## C15 TaCo2, point defect Cu_{Co}, site fraction 1/16
DFT (PBE) results
remark: doubtful
total spin moment m_s of the cell: 2.915 μ_B

## Au2Al, slab cut parallel to the (110) plane, around 9 angstroms thick, outermost aluminum swapped out for hafnium
SCAN results
average DOS within approximately ±0.2 eV of the Fermi level: 0.402 states/eV per atom

## WSi2, (0001) film, about 9 Å thick, with V for the outermost W
DFT (PBE) results
total magnetic moment per atom: 0.16 Bohr magnetons per atom

## ordered PtS0.5Se0.5Te (P3m1, no. 156)
DFT (PBEsol) results
formation energy: -0.39 eV/atom

## niggliite (PtSn), neutral point defect V_{Pt}, 32-atom simulation cell
DFT (PBE) results
mean outward relaxation of the nearest neighbours around the defect: -0.056 Å
maximum host-atom displacement Δr_max: 0.081 Å

## BiIr2NbS8, neutral Ir vacancy (site 2 of 2) in a sheet, 36-atom cell
DFT (PBEsol) results
ionization potential: 5.55 eV

## ZrNbN2 (P-6m2, no. 187), (11-20) facet, thickness t = 4.6 Å
DFT (PBE) results
vacuum work function: 3.66 eV

## α-BaSnP2O8, neutral point defect O_{i}, 36-atom cell, chemical potentials of the pure elements
revPBE results
remark: doubtful: it includes the strain energy of another functional's geometry
E_f: 2.35 eV

## TiSi (Cmmm), (010) surface, 4.1 Å film
r2SCAN+rVV10 results
average DOS within approximately ±0.2 eV of the Fermi level: 0.414 states/eV per atom

## Y3SiN4Br (P-43m, no. 215), point defect Hf_{Y}, site fraction 1/12
MACE-MPA-0 (machine-learned potential) results
energy of substitution: 0.43 eV

## WSTe (P63mc), sheet, 5 layers
PBE+D3(BJ) results
calculated energy gap: 0.00 eV

## elpasolite Cs2LiYCl6 (Fm-3m), Rb substituting for Cs, 1 in 8
DFT (r2SCAN) results
energy of substitution: 0.22 eV

## LiGaAsI (R3m, no. 160)
MS2 results
calculated widest gap in the density of states around E_F: 1.014 eV
calculated energy separation between the highest filled and lowest empty states: 1.014 eV

## CuHf2Sb3 (P-4m2, no. 115), point defect Pt_{Cu}, site fraction 1/4
DFT (PBE) results
energy of substitution: -1.06 eV

## TiZrNTe2 (R3m), sheet, 1 layer
PBE+D3(BJ) results
formation energy: -1.03 eV/atom

## Fe2Ni3Al5 (C2/m), (010) surface, 4.0 Å film
DFT (PBEsol) results
remark: doubtful
calculated energy gap: 0.00 eV